Calculated properties

formula	method	remark	minimum energy thermochemically required for the reaction at 0 K [eV]
gas-phase EI fragmentation pathway MoO2Cl(OH) + e⁻ → MoO2(OH) + Cl⁺ + 2e⁻	r2SCAN-D4//ωB97X-D3(BJ)	not checked against measurements	17.47